DFT results

MACE-MPA-0+D3(BJ) (machine-learned potential) gives Sn2GeSiO8 (I-4) a Hill-averaged shear modulus GH of 58.52 GPa, a Hill-averaged Young's modulus of 160.7 GPa, an elastic stiffness coefficient c11 of 385.8 GPa, an elastic stiffness coefficient c12 of 208.0 GPa, an elastic stiffness coefficient c13 of 145.1 GPa and an elastic stiffness coefficient c33 of 228.0 GPa.

SevenNet-l3i5 (machine-learned potential) predicts that Hf2V2GeSi (P4mm) has a Hill-averaged shear modulus GH of 41.56 GPa, a Hill-averaged Young's modulus of 114.0 GPa, an elastic stiffness coefficient c11 of 179.0 GPa, an elastic stiffness coefficient c12 of 166.2 GPa, an elastic stiffness coefficient c13 of 94.22 GPa and an elastic stiffness coefficient c33 of 264.3 GPa.

EAM (force field) gives FeNi₂ (Cmcm) a Hill-averaged shear modulus GH of 129.4 GPa, a Hill-averaged Young's modulus of 331.8 GPa, a Γ-point frequency of the computational cell's topmost phonon branch of 448.2 cm⁻¹, an energy relative to the ordered I4/mmm structure of 19.83 meV per atom, a Poisson's ratio (Voigt–Reuss–Hill average) of 0.282 and a vL (polycrystal) of 6.832 km s⁻¹.

LDA predicts that SiGe (P3m1) has a Hill-averaged shear modulus GH of 58.00 GPa, a Hill-averaged Young's modulus of 142.0 GPa, an elastic stiffness coefficient c11 of 171.1 GPa, an elastic stiffness coefficient c12 of 49.23 GPa and an elastic stiffness coefficient c13 of 37.52 GPa.

MACE-MPA-0 (machine-learned potential) predicts that SnGe₂SiO₈ (P2/m) has a Hill-averaged shear modulus GH of 124.4 GPa, a Hill-averaged Young's modulus of 312.1 GPa, a Poisson's ratio (Voigt–Reuss–Hill average) of 0.255, a vL (polycrystal) of 8.059 km s⁻¹, a vt (polycrystal) of 4.623 km s⁻¹ and a θD from the mean sound velocity of 710.0 K.

PET-MAD-S 1.6 (machine-learned potential) gives Sr₂AsH (P4/mmm) a Hill-averaged shear modulus GH of 28.27 GPa, a Hill-averaged Young's modulus of 68.00 GPa, an elastic stiffness coefficient c11 of 80.54 GPa, an elastic stiffness coefficient c12 of 27.35 GPa, an elastic stiffness coefficient c13 of 8.23 GPa and an elastic stiffness coefficient c33 of 94.43 GPa.

PBEsol predicts that TaMo₃C₄ (Pm-3m) has a Hill-averaged shear modulus GH of 191.6 GPa, a Hill-averaged Young's modulus of 487.1 GPa, an elastic stiffness coefficient c12 of 162.2 GPa and an elastic stiffness coefficient c44 of 144.8 GPa.

PET-MAD-S 1.6 (machine-learned potential) gives PbZnTe₂ (R-3m) a Hill-averaged shear modulus GH of 18.47 GPa, a Hill-averaged Young's modulus of 48.90 GPa, an elastic stiffness coefficient c11 of 67.01 GPa, an elastic stiffness coefficient c12 of 39.23 GPa, an elastic stiffness coefficient c13 of 31.01 GPa and an elastic stiffness coefficient c33 of 79.19 GPa.

PET-OMat-S (machine-learned potential) gives TlGaPAs (Pmm2) (lattice fixed to that of InGaPAs) a Hill-averaged shear modulus GH of 28.06 GPa, a Hill-averaged Young's modulus of 73.13 GPa, a Poisson's ratio (Voigt–Reuss–Hill average) of 0.303, a vL (polycrystal) of 3.973 km s⁻¹, a vt (polycrystal) of 2.112 km s⁻¹ and a θD from the mean sound velocity of 240.1 K.

MACE-MPA-0 (machine-learned potential) gives MoRu2Al (Fm-3m) a Hill-averaged shear modulus GH of 72.44 GPa, a Hill-averaged Young's modulus of 199.6 GPa, an elastic stiffness coefficient c11 of 314.7 GPa, an elastic stiffness coefficient c12 of 250.0 GPa, an elastic stiffness coefficient c44 of 123.2 GPa and a Poisson's ratio (Voigt–Reuss–Hill average) of 0.378.

MACE-MPA-0 (machine-learned potential) gives Mn₃Ni₂AgP₃ (Amm2) a Hill-averaged shear modulus GH of 39.08 GPa and a Hill-averaged Young's modulus of 102.4 GPa.

PET-MAD-S 1.6 (machine-learned potential) predicts that Al₂CS (R3m) has a Hill-averaged shear modulus GH of 67.79 GPa, a Hill-averaged Young's modulus of 165.3 GPa, an elastic stiffness coefficient c11 of 228.2 GPa, an elastic stiffness coefficient c12 of 55.93 GPa, an elastic stiffness coefficient c13 of 32.76 GPa and an elastic stiffness coefficient c33 of 190.4 GPa.